Calculated properties

Task: estimate the r2SCAN+U result for Fe5O8 in P-1, No. 2.
Answer: density 5.08 g/cm³ and energy above competing phases 77 meV/atom

Experiment gives NbRu3 (phase not stated) a band gap of 0 eV (a metal, no gap).
Q: What does r2SCAN meta-GGA give for L12 NbRu3?
A: The calculated band gap is 0.00 eV.

Q: What does r2SCAN meta-GGA give for NiCrO(PO4) in C2/c, No. 15?
A: The density is 4.34 g/cm³, the energy above competing phases is -24 meV/atom and the cohesive energy is 5.37 eV/atom.

In experiments on CO2 (dry ice, Pa-3), the density is 1560 kg/m³, or 1.56 g/cm³.
Q: What does PBE0 give for CO2 in Cmce, No. 64?
A: The calculated least direct gap is 9.33 eV, the density is 1.35 g/cm³ and the energy above competing phases is 5 meV/atom.

Task: estimate the DFT (PBE) result for Sc5Pd2Pt8Al5 in I4/m.
Answer: volume 16.3 Å³ per atom

Q: What does r2SCAN meta-GGA give for KPtAs in P2_13, No. 198?
A: The formation energy is -0.65 eV per atom.

Task: estimate the r2SCAN meta-GGA result for InNbO3 in Fd-3m, No. 227.
Answer: volume 14.8 Å³ per atom

Task: estimate the r2SCAN meta-GGA result for V4MoC4 in I4/m, No. 87.
Answer: density 6.41 g/cm³, cohesive energy 6.61 eV/atom and states at Fermi level 0.481 per eV per atom